Simulation summary

Compound & Space group & Case & Theory & Result \\
\hline
TaTiCo$_{2}$Pt$_{2}$Al$_{2}$ & P2/m & 2 + 2 superlattice & r2SCAN & theoretical density 11.70 g/cm^3; average nearest-neighbor distance 2.568 Å; length of lattice vector a 5.549 Å; cell length b 3.650 Å; lattice constant c 11.09 Å; conventional unit-cell parameter β 90.03 degrees \\
Ta2AsP & Cm & - & r2SCAN & theoretical density 11.72 g/cm^3; average nearest-neighbor distance 2.546 Å; length of lattice vector a 12.05 Å; cell length b 3.378 Å; lattice constant c 6.781 Å; conventional unit-cell parameter β 106.2 degrees \\
Ir$_{3}$Sn intermetallic & Pm$\bar{3}$m & - & r2SCAN & theoretical density 18.59 g/cm^3; length of lattice vector a 3.961 Å; mean interatomic distance between iridium and its 12 nearest neighbouring atoms 2.801 Å \\
YInN (yttrium indium nitride) & P3m1 & 4 + 4 superlattice & r2SCAN & theoretical density 6.411 g/cm^3; average nearest-neighbor distance 2.398 Å; length of lattice vector a 3.459 Å; lattice constant c 21.78 Å; mean interatomic distance between indium and its 3 nearest neighbouring atoms 2.407 Å; mean interatomic distance between yttrium and its 3 nearest neighbouring atoms 2.403 Å \\